First-principles data

Calculations on the Ta₃MoNi₂N(111) surface [Fd3̄m, No. 227] (NM calculation) with DFT (r2SCAN) yield a surface energy per unit area of 2.83 J/m².
With hybrid DFT (HSE06), we obtain for Tl₃InTiGeO₁₀ [Pmn2₁, No. 31] a cell volume per atom of 12.2 Å³/atom.
With r2SCANh, we obtain for Ca₁₅Zn₄GeO₂₀ [P1, No. 1] a computed bandgap energy of 3.55 eV.
With r2SCAN+U, we obtain for Gd₇Cu₁₆ZnO₃₂ [P1, No. 1] a density ρ of 7.28 g/cm³ and a formation energy with respect to competing phases of 24 meV per atom.
With DFT (PBEsol), we obtain for the TlPa₃O₈(0001) surface [R3̄m, No. 166] a surface energy per unit area of 0.19 J/m².
Calculations on the SrAl₂ThO₆(001) surface [Cmcm, No. 63] with DFT (r2SCAN) yield a surface energy per unit area of 1.77 J/m².
Calculations on SrTa2O6 [P4/mmm] with DFT (r2SCAN) yield a bulk modulus K of 217 GPa.
With DFT (r2SCAN), we obtain for the BaTi₃O₇(211̄) surface [C2/m, No. 12] a surface energy per unit area of 0.87 J/m².
With DFT (r2SCAN), we obtain for Ni₁₀Zn₈GeAs₂ [P3̄m1, No. 164] a G-modulus of 20 GPa and a Young modulus of 56 GPa.
Calculations on the ω-WB₂(101̄2) surface with DFT (r2SCAN) yield a surface energy per unit area of 2.44 J/m².
With a hydrogen-like model (on r2SCAN's band mass), we obtain for interstitial H in KBa5Po(BO3)3 [I4/mcm] (remark: a hydrogen-like estimate) an acceptor energy level EA measured from the top of the valence band of 0.04 eV and a depth of the defect's deepest level from the nearer band edge of 0.04 eV.
With DFT (r2SCAN), we obtain for Li₂Mo₃Se₄ [P1̄, No. 2] a density ρ of 6.07 g/cm³, a formation energy with respect to competing phases of -5 meV per atom and an atomization energy per atom of 4.24 eV per atom.